Simulation summary

An O atom (bonded to 4 In; 3.92 Å from the defect) at interstitial H (charge +1; as a hydroxyl; nearest metals In at 2.4 Å, In at 2.4 Å, In at 2.8 Å, In at 2.9 Å and In at 3.3 Å) in amorphous In2O3 was studied in LAK on r²SCAN geometries (remark: such values missed their lab check; a learned potential made the glass), where its ¹⁷O C_Q equals -2.19 MHz.